Calculated properties

According to HSE, the (100) surface plane of Ag2Au2BiSn (space group I4mm) (8.3-Å-thick slab) (remark: doubtful: it includes the strain energy of another functional's geometry) has a specific surface energy of 0.67 J m-2. At the r²SCAN level, the (110) surface plane of Fe4GaZn (space group C2/m) (10.5-Å-thick slab) shows a specific surface energy of 2.37 J m-2. At the MACE-MPA-0 (machine-learned potential) level, the (110) surface plane of CrN2Nb2Ru (space group P4mm) (6.4-Å-thick slab) shows a specific surface energy of 1.70 J m-2. At the MACE-MPA-0 (machine-learned potential) level, the (10-11) surface plane of Co2Sn4Zn (space group R-3m) (7.2-Å-thick slab) shows a specific surface energy of 0.83 J m-2.